Ag3NO3Se (R3c) (ε_[1-100] = +1%, uniaxial) was studied in r2SCAN, where its energy relative to the unstrained cell equals 0.094 meV/atom and its uniaxial stress, positive in tension equals 0.271 GPa.
Within r2SCAN+rVV10, HgCN2 (P21/c) is found to have a shortest distance from Hg to its first shell of neighbours of 2.106 Å and a longest distance from Hg to its first shell of neighbours of 2.114 Å.